First-principles data

We ran r²SCAN on InRu2Y3 (P4/mmm) ((110) biaxial strain, ε∥ = +2%, ε⊥ = 0) and found that its DOS within ~0.2 eV of EF is 0.519 states/eV per atom, its strain energy is 9.989 meV/atom and its average in-plane normal stress (+ tensile, − compressive) is 3.459 GPa. We ran PBEsol+SOC on Hg2CuTi-type CoTi2Si and found that its DOS within ~0.2 eV of EF is 0.362 states/eV per atom, its largest single-site spin moment (m_max) is 1.381 μB and its maximum on-site orbital magnetic moment (absolute value) is 0.003 μB. When CaSnO2S (P4mm) is calculated with mTASK, the calculated smallest direct gap is 2.114 eV. When SnCeO4 (P4/mmm) (biaxially strained by -4.5% in the (001) plane) is calculated with rVV10+U+SOC, the atomic volume is 12.0 A^3/atom.